First-principles data

Task: estimate the r2SCAN+rVV10 result for an N atom (bonded to 4 Al of the surface) of reacted NF3 (split into N (on Al) and 3 × F (on Al)) on clean Al(111) (coverage 0.91 per nm²) (remark: other products may be lower).
Answer: length of the shortest bond from nitrogen to surface aluminum 1.87 Å, N-Al bond length to surface (max) 1.96 Å and height h above the top non-H atom of the adsorbate-free slab 0.4 Å